{"compound": "3C-SiC", "space_group": "F-43m", "method": "DFT-PBEsol", "lattice thermal conductivity (κxx + κyy + κzz)/3 at 300 K [W/(m K)]": 473.0, "average lattice thermal conductivity of the isotopically pure crystal at 300 K [W/(m K)]": 551.4, "measured": "thermal conductivity = 4.9 W/(cm K) (β)"}
{"compound": "orthorhombic MgMnPt2", "space_group": "Cmmm", "method": "r2SCAN+rVV10", "net magnetization [Bohr magnetons per atom]": 1.13}
{"compound": "orthorhombic TaMo2WN4", "space_group": "Amm2", "method": "DFT (r2SCAN)", "average nearest-neighbor distance around Ta (CN = 6) [angstrom]": 2.195}
{"compound": "tetragonal Cs2KZrOH5", "space_group": "I4mm", "system": "uniaxially strained by -1% along [100]", "method": "MACE-MPA-0 (machine-learned potential)", "mean atomic volume [Å3/atom]": 21.0}
{"compound": "tetragonal ordered Cs0.25K0.25Rb0.5AgTe", "space_group": "I4mm", "method": "r2SCAN+D4", "remark": "without LO-TO splitting", "highest Γ-point phonon frequency [cm^-1]": 132}
{"compound": "nadorite (PbSbO2Cl)", "method": "DFT (r2SCAN)", "E_f [eV/atom]": -1.45}
{"compound": "monoclinic ordered Ga0.25Al0.75As0.75Sb0.25", "space_group": "Cm", "system": "-1.5% (100) biaxial strain", "method": "SevenNet-l3i5 (machine-learned potential)", "strain energy per atom [meV/atom]": 4.266, "average in-plane stress (tensile positive) [GPa]": -1.841}
{"compound": "tetragonal Sc2Zr2Cd", "space_group": "I4/mmm", "method": "TM", "remark": "doubtful: it includes the strain energy of another functional's geometry", "E_f [eV/atom]": -0.12}